DFT results

Formula & Symmetry & System & Functional & Result \\
\hline
CsNbCl6 & R-3m & - & HSE06 & calculated direct band gap 3.21 eV \\
La$_{3}$K$_{3}$Te$_{2}$S$_{4}$ & R$\bar{3}$m, #166 & - & HSE06 & calculated direct band gap 2.35 eV \\
NbBaLiO$_{4}$ & P4/nmm, #129 & - & HSE06 & calculated direct band gap 3.21 eV \\
WMgSrBaO$_{6}$ & F$\bar{4}$3m, #216 & - & HSE06 & calculated direct band gap 4.48 eV; calculated density 6.84 g/cm³; decomposition energy (negative if stable) 10 meV/atom \\
VTiLa$_{2}$O$_{6}$ & P2$_{1}$/c, #14 & - & r2SCAN+U & calculated direct band gap 1.08 eV \\
HfCdTeO$_{6}$ & P$\bar{3}$1c, #163 & - & r2SCANh & calculated direct band gap 4.36 eV; bandgap calculated with spin–orbit coupling (SOC) 4.37 eV; calculated density 7.84 g/cm³; decomposition energy (negative if stable) 64 meV/atom \\
Ga$_{2}$Ni$_{2}$Mg$_{3}$O$_{8}$ & C2/m, #12 & - & r2SCAN+U & calculated direct band gap 3.59 eV \\
FeBr$_{2}$ & Pnnm, #58 & - & r2SCAN+U+rVV10 & calculated direct band gap 2.32 eV \\
LiAl3P2Se2 & P-4m2 & - & HSE06 & calculated direct band gap 2.69 eV \\
SnRbF$_{3}$ & R3m, #160 & - & HSE06 & calculated direct band gap 4.65 eV \\
Ba4Zr3TiO12 & P4/mmm & - & HSE06 & calculated direct band gap 3.54 eV; calculated density 6.20 g/cm³; decomposition energy (negative if stable) 13 meV/atom \\
Cs3SrCa2Bi3 & Cmme & - & PBE & calculated direct band gap 0.88 eV \\
PbO$_{2}$ & P$\bar{3}$m1, #164 & ISPIN = 1 & r²SCAN & calculated direct band gap 0.95 eV \\
Mg$_{2}$Cu$_{3}$SbO$_{6}$ & C2/m, #12 & - & r²SCAN & calculated direct band gap 1.41 eV \\
LiAg2VO4 & I-4 & - & HSE06 & calculated direct band gap 3.19 eV \\
TeO$_{3}$ & R$\bar{3}$c, #167 & - & HSE06 & calculated direct band gap 2.95 eV \\